Simulation summary

crystal & space group & theory & result \\
\hline
ScMnRh$_{2}$ & P4/mmm & r2SCAN & resistivity times mean free path along worst axis 14.4 ×10⁻¹⁶ Ω m²; spin polarisation of current -14 % \\
Ti2FeCoPt2Al2 & P-4m2 & r2SCAN & states at Fermi level with spin-orbit coupling 0.35 per eV per atom; cohesive energy with spin-orbit coupling 5.32 eV/atom \\
BaNiS2 & P4/nmm & r2SCAN & field gradient Vzz (Ba) 6.06 ×10²¹ V/m²; field gradient's asymmetry (Ba) 0.14; quadrupole coupling size (Ba) 34.6 MHz; highest NQR line (Ba) 17.3 MHz; field gradient Vzz (Ni) 0.93 ×10²¹ V/m²; field gradient's asymmetry (Ni) 0.79 \\
dittmarite-type KMgPO$_{4}$·H$_{2}$O & - & r2SCAN & quadrupole coupling size (Mg) 2.06 MHz; highest NQR line (Mg) 0.578 MHz; field gradient Vzz (H) 3.67 ×10²¹ V/m²; field gradient's asymmetry (H) 0.07; quadrupole coupling size (H) 0.253 MHz; highest NQR line (H) 0.194 MHz \\